1. ZnCuIr4Sn4 (space group No. 12): hybrid DFT (HSE06) computed E_gap 0.00 eV
2. PtFe2 (space group No. 225): hybrid DFT (HSE06) computed E_gap 0.00 eV